Computed values

MACE-MPA-0 (machine-learned potential) predicts that Tl₄Ga₄SSe₇ (P3m1, no. 156) (remark: doubtful: it includes the strain energy of another functional's geometry) has a formation energy from the elements of -0.34 eV/atom.

PBE+D3 predicts that Cd₂Hg₂S₃Te (P3m1, no. 156) has a formation energy from the elements of -0.36 eV/atom.

DFT (PBE) predicts that Al5P3As2 (R3m) has a formation energy from the elements of -0.56 eV/atom.

DFT (PBE) gives Zr₃MoN₂ (Imm2, no. 44) a formation energy from the elements of -1.05 eV/atom.

AM05 gives ZrTi₂Ta₂N₅ (R3m, no. 160) (remark: doubtful: it includes the strain energy of another functional's geometry) a formation energy from the elements of -1.70 eV/atom.

DFT-LDA gives ordered Ge₀.₅Sn₂.₅N₄ (I4̄, no. 82) (remark: doubtful) a formation energy from the elements of 0.03 eV/atom.

MACE-MPA-0 (machine-learned potential) predicts that SnBi₂S₂Te₂ (I4̄m2, no. 119) has a formation energy from the elements of -0.15 eV/atom.

DFT-LDA gives Ti₃Pb₂S₂ (R3̄m, no. 166) a formation energy from the elements of -0.75 eV/atom.